Simulation summary

We ran DFT (r2SCAN) on BaAuIn<sub>2</sub>Ga [I4mm, tetragonal] and found that its plasma frequency is 5.32 eV, its rms Fermi velocity is 8.71 ×10⁵ m/s, its resistivity times mean free path is 15.5 ×10⁻¹⁶ Ω m², its lowest plasma frequency is 4.88 eV, its highest plasma frequency is 5.52 eV and its resistivity times mean free path along best axis is 13.9 ×10⁻¹⁶ Ω m². We ran DFT (r2SCAN) on LuNiGe<sub>2</sub> [Cmcm, orthorhombic] and found that its plasma frequency is 4.70 eV, its rms Fermi velocity is 6.34 ×10⁵ m/s, its resistivity times mean free path is 15.0 ×10⁻¹⁶ Ω m², its lowest plasma frequency is 3.54 eV, its highest plasma frequency is 5.23 eV and its resistivity times mean free path along best axis is 12.3 ×10⁻¹⁶ Ω m².